When monoclinic NaHSe in P2_1/m is calculated with DFT-PBEsol, the bulk modulus is 20 GPa.
We ran DFT-r2SCAN on HfWO5 in Pm and found that its shortest distance from Hf to its first shell of neighbours is 1.944 Å and its longest distance from Hf to its first shell of neighbours is 2.213 Å.
We ran PET-OMAD-S (machine-learned potential) on rhombohedral MgCdZn2S4 in R3m ((0001) biaxial strain, ε = +1.5%) and found that its energy relative to the unstrained cell is 3.292 meV/atom and its mean in-plane stress, positive in tension is 1.612 GPa.
When orthorhombic V2NiRh in Cmcm is calculated with DFT-r2SCAN, the calculated band gap is 0.0 eV.
When β-CsSnBr3 is calculated with revTPSS, the median energy of the optical transitions is 3.865 eV.
When cubic W4NiGaS8 in F-43m is calculated with DFT-PBEsol (remark: doubtful: the average over energy may be far from the value at the Fermi level itself, and can even change the other way), the density of states within about 0.4 eV of the Fermi level is 0.440 states/eV per atom.
We ran DFT-r2SCAN on monoclinic CsIBr6 in C2/m and found that its density is 3.730 g/cm³, its mean distance to the nearest neighbour is 2.656 Å, its lattice constant a is 9.058 Å, its lattice constant b is 11.66 Å, its lattice constant c is 6.512 Å and its β of the conventional cell is 107.0 °.
When monoclinic BaBiAlS4 in C2/m is calculated with DFT-PBEsol (remark: doubtful), the mean electron mass is 0.37 electron masses.
When CsSbTe2 in R3m (+1.2% shear strain between [0001] and [11-20]) is calculated with DFT-r2SCAN, the mean electron mass is 0.16 electron masses.
When In3Ga2As3Sb2 in I-4m2 is calculated with DFT-r2SCAN, the energy of formation is -0.3 eV per atom.
When triclinic SiGeS4 in P1 is calculated with DFT-PBEsol, the energy relative to the I-4 order is 2.508 meV/atom.
We ran DFT-HSE06 on monoclinic Rb2KI3Br6 in C2/m and found that its calculated smallest direct gap is 2.944 eV.
We ran DFT-HSE06 on 4H-ZnS ((11-20)-plane biaxial strain: +1%, cell clamped out of plane) (remark: doubtful: the reference from which the result counts may be unsound) and found that its energy relative to the unstrained cell is 1.955 meV/atom.
We ran rVV10 on monoclinic C7H4I2Se in P2_1/m and found that its lowest optical phonon at the zone centre (negative if imaginary) is 16.46 cm⁻¹.
We ran PET-OMat-S (machine-learned potential) on orthorhombic RbMg3CdP3 in Pmm2 and found that its bulk modulus is 29 GPa.
We ran HSE06+D3(BJ) on monoclinic C2As2F12N2Te4 in P2_1/c (at a pressure of 3 GPa) (remark: doubtful) and found that its hole mass (harmonic mean over directions) is 2.337 m_e.